Computed values

Mg2GaBiO6 (space group R3), (10-10) plane strained biaxially by -1.5% by DFT-r2SCAN -> energy relative to the unstrained cell 4.694 meV/atom, mean in-plane stress, positive in tension -4.649 GPa
Si2I (space group R-3m) by rev-vdW-DF2 -> volume 26.9 Å³/atom